Calculated properties

Crystal  Space group  Case  Theory  Remark  Result
WTi2Si2C5  R3m  Ge substituting for C (site 3 of 5), 1 in 20  HSE12s  -  D(E) averaged from about 0.4 eV below to about 0.4 eV above E$_F$ 0.235 states/eV per atom
Li$_9$SiGe$_2$  Immm  -  DFT (r2SCAN)  -  E$_{form}$ -0.3 eV/atom
Bi$_2$Li$_4$NaCs  P3m1  -  PBEsol+SOC  doubtful: it includes the strain energy of another functional's geometry  excess enthalpy over a mechanical mixture of P3m1 CsNa$_5$Bi$_2$ and P3m1 CsLi$_5$Bi$_2$ 4.366 meV per atom
BiAs$_3$Se$_6$  P2$_1$/m  -  DFT (LDA)  -  theoretical widest gap in the density of states around E$_F$ 0.422 eV; theoretical E$_{LUMO}$ − E$_{HOMO}$ 0.422 eV
SnTi$_3$C  Cmcm  point defect Va$_\text{C}^{0}$, simulation box of 30 atoms  r2SCAN+rVV10  -  D(E) averaged from about 0.4 eV below to about 0.4 eV above E$_F$ 0.742 states/eV per atom
AgRb$_2$Br$_3$Cl  Amm2  point defect Va$_\text{Ag}^{0}$, simulation box of 28 atoms  DFT-PBEsol  -  D(E) averaged from about 0.4 eV below to about 0.4 eV above E$_F$ 0.431 states/eV per atom
AlB2-type VB2  P6/mmm  Ni substituting for V, 1 in 8  WC  doubtful: it includes the strain energy of another functional's geometry  substitutional energy 3.0 eV
AuCuSn2  P3m1  -  HISS  -  D(E) averaged from about 0.4 eV below to about 0.4 eV above E$_F$ 0.278 states/eV per atom
SnTiSSe$_3$  Cm  sheet, 2-layer stack  DFT (LDA)  -  D(E) averaged from about 0.2 eV below to about 0.2 eV above E$_F$ 0.278 states/eV per atom
Ga2SSeTe  Cc  -  MACE-MPA-0+D3(BJ) (machine-learned potential)  -  B$_0$ 36 GPa
CuPd$_7$P$_2$  I4/mmm  -  DFT-PBEsol  -  cell volume per atom 14 Å^3/atom
Rh$_3$BaGe$_2$  P6/mmm  -  hybrid DFT (HSE06)  -  D(E) averaged from about 0.4 eV below to about 0.4 eV above E$_F$ 0.275 states/eV per atom